DFT results

Formula & System & Theory & Remark & Result \\
\hline
Ir(Me-amd)(CO)2 adsorbed on Ir(111) precovered with 7.4 Si per nm² & 1.61 nm² cell, Me-amd: N,N'-dimethylacetamidinate & rev-vdW-DF2 & the surface itself rearranges & d(Ir_ads–Si_surf), shortest 2.36 angstrom; d(N_ads–Si_surf), shortest 1.84 angstrom; max. C-N bond length (adsorbate) 1.46 angstrom; C-C bond length of the adsorbed species 1.50 angstrom; intra-adsorbate Ir–N bond length 2.17 angstrom; max. Ir-C bond length (adsorbate) 1.93 angstrom \\
gallium zinc oxide (amorphous, 2 Ga per 1 Zn) & O atom (bonded to 2 Ga and 1 Zn; 3.71 Å from the defect) at interstitial H (charge -1; as a hydroxyl; nearest metals Zn at 2.3 Å, Ga at 2.4 Å, Ga at 2.5 Å, Zn at 2.6 Å and Ga at 3.3 Å) & r²SCAN & such values missed their lab check; a learned potential made the glass; it may ionize in a larger cell; metals trap two of the electrons & ¹⁷O QCC (C_Q) 3.96 MHz; electric-field-gradient (EFG) asymmetry η 0.35 \\
bilayer Al2Se3 in the α-In2Se3 structure, fourfold sides facing inward, on the sliding path from AcBbA BcCaB to AcBbA CaAbC stacking & stacking listed bottom to top, anions in uppercase & r²SCAN+rVV10 & not checked against measurements & formation energy of a shear domain wall within the FK model 0.728 eV/nm; energy per unit length of a tensile strain soliton (FK model) 1.246 eV/nm; tensile domain wall width (Frenkel-Kontorova model) 8.58 nm \\
2H-aluminum nitride & Ga–O defect pair (Ga_Al–O_N), charge 0, spin 1/2, about Cs symmetry, nucleus: Ga with 3 N at 1.96 to 1.97 Å, part of the defect and with the most spin & r²SCAN on HSE06 geometries & this charge is never the stable one & ⁶⁹Ga quadrupole coupling constant 16.1 MHz; local spin population from Voronoi analysis 0.394 electrons \\